First-principles data

Within r2SCAN meta-GGA, interstitial H at the metastable form of the coincidence interface of C54 TiSi2(001) with N-terminated wurtzite AlN(000-1) (most stable site, one solute atom per 0.79 nm², matched at 4:9 surface cells, rotated by 0.1°, AlN strained by 2.5% and 1.9%, with a the shortest axis and c the longest) (remark: an idealized interface, with no sites tried inside the AlN; the clean interface may be only metastable) is found to have a shortest H-Si distance from the solute of 1.79 Å, a shortest H-Ti distance from the solute of 1.84 Å, a Bader charge of the H solute of -0.66 e and a Voronoi volume of the H solute of 12.3 Å³.